First-principles data

With HSE06 on r2SCAN geometries, we obtain for an In atom (neighbours O at 2.08, 2.10, 2.17, 2.19 and 2.23 Å; nearest metal Zn at 3.15 Å; 2.33 Å from the defect) at an O vacancy (charge +2; the missing O was bonded to 2 In and 1 Zn; nearest metals Zn at 1.9 Å, In at 2.2 Å, In at 2.3 Å, In at 3.2 Å and In at 3.5 Å) in non-crystalline In–Ga–Zn oxide with [In]:[Ga]:[Zn] = 10:1:1 (remark: such values missed their lab check, which had only other elements; a learned potential made the glass) a C_Q (e²qQ/h) of ¹¹⁵In of 238 MHz and a quadrupole asymmetry parameter η of 0.31. With r2SCAN meta-GGA, we obtain for an In atom (bonded to 5 O; 3.86 Å from the defect) at an O vacancy (charge +2; the missing O was bonded to 4 In; nearest metals In at 2.4 Å, In at 2.5 Å, In at 2.5 Å, In at 2.7 Å and Zn at 3.5 Å) in amorphous oxide of In and Zn in the atomic ratio 2:1 (remark: such values missed their lab check, which had only other elements; a learned potential made the glass) a C_Q (e²qQ/h) of ¹¹⁵In of 404 MHz and a quadrupole asymmetry parameter η of 0.26. Calculations on an In atom (bonded to 5 O at 2.06 to 2.15 Å) in amorphous In-Zn oxide (In:Zn = 5:1) (defect-free, quenched sample 3) with LAK on r2SCAN geometries (remark: such values missed their lab check, which had only other elements; a learned potential made the glass) yield a C_Q (e²qQ/h) of ¹¹⁵In of 237 MHz. With LAK on r2SCAN geometries, we obtain for an In atom (bonded to 5 O; to 6 O without the defect; 3.15 Å from the defect) at an O vacancy holding two H (charge +2; as one H on metal and a hydroxyl; the missing O was bonded to 2 In, 1 Ga and 1 Zn; nearest metals Zn at 1.8 Å, Ga at 1.9 Å, In at 2.8 Å, In at 2.8 Å and In at 3.2 Å) in non-crystalline In–Ga–Zn oxide with [In]:[Ga]:[Zn] = 3:2:1 (remark: such values missed their lab check, which had only other elements; a learned potential made the glass) a C_Q (e²qQ/h) of ¹¹⁵In of 327 MHz. With LAK on r2SCAN geometries, we obtain for an In atom (bonded to 6 O at 2.11 to 2.36 Å) in amorphous oxide of In and Ga in the atomic ratio 2:1 (pristine, quenched model 7) (remark: such values missed their lab check, which had only other elements; a learned potential made the glass) a C_Q (e²qQ/h) of ¹¹⁵In of 233 MHz. Calculations on an In atom (bonded to 5 O; to 6 O without the defect; 2.22 Å from the defect) at an O vacancy (charge +2; the missing O was bonded to 1 In and 2 Ga; nearest metals Ga at 2.0 Å, Ga at 2.1 Å, In at 2.2 Å, Ga at 3.3 Å and Ga at 3.5 Å) in amorphous oxide of In and Ga in the atomic ratio 1:2 with r2SCAN meta-GGA (remark: such values missed their lab check, which had only other elements; a learned potential made the glass) yield a C_Q (e²qQ/h) of ¹¹⁵In of -208 MHz and a quadrupole asymmetry parameter η of 0.34.